First-principles data

Formula  System  Method  Remark  C-H distance in the transition state (breaking bond) [Å]  Magnitude of the transition state's imaginary frequency (rigid slab) [cm-1]  Net Bader charge on the adsorbate in the transition state [e]  Zero-point correction to the forward barrier [eV]
side-chain bond scission in cyclo[C(C(C)(CH))CHCHC(CH2)CHCH]* to form cyclo[C(C(C)2)CHCHC(CH2)CHCH]* and H* on Ru(0001)  -  rev-vdW-DF2  -  1.58  794  -1.37  -0.13
the reaction Mo(C6H6)(CO)3* → Mo(cyclo[CCHCHCHCHCH])(CO)3* + H* on Mo(110) precovered with 11.4 O per nm²  1.75 nm² cell  rev-vdW-DF2  the layer has a lower arrangement that the search missed; the layer rearranges into a higher form than its reference, and a lower one may exist  1.64  477  -1.56  -0.17